First-principles data

Compound, Space group, System, experimental value, Functional, Result
Zr2CuBi3, P-4m2, -, -, r2SCAN+rVV10, average volume per atom 24 Å^3/atom
(112) Tl2Cd13Te16 surface, P-4m2, -, -, r2SCAN+rVV10, surface formation energy 0.4 J/m2
ScIrMo3O12, R-3, -, -, r2SCAN+U, D_calc 3.83 g cm⁻³; decomposition energy (negative if stable) 31 meV/atom
RhPt5Ge2, P21/m, -, -, r2SCAN, K0 213 GPa
titanium dioxide, C2/m, -, "TiO2 (anatase, I41/amd): band gap = 3.2 eV (bulk value)", HSE06, calculated bandgap 3.5 eV
UHf2C3, P-3m1, -, -, r2SCAN, average volume per atom 13 Å^3/atom
TiNbV2O9Cl, P4/n, -, -, r2SCAN+U+rVV10, average volume per atom 14 Å^3/atom
chalcopyrite CuBS2, -, P atom occupying a S lattice site (P_S), -, "the study of a defect (r2SCAN, along one configuration coordinate)", room-temperature spectral width of the acceptor emission 0.16 eV